formula, case, theory, remark, quadrupole coupling C_Q of ¹⁷O [MHz]
amorphous phase of InGaZnO4 (3 K/ps quench), "O atom (bonded to 2 In, 1 Ga and 1 Zn; 2.87 Å from the defect) at an O vacancy holding one H (charge +1; as H on metal; the missing O was bonded to 2 In and 1 Zn; nearest metals Zn at 1.8 Å, In at 2.1 Å, In at 2.1 Å, Ga at 3.3 Å and Zn at 3.5 Å)", LAK on r2SCAN geometries, such values missed their lab check; a learned potential made the glass, 2.66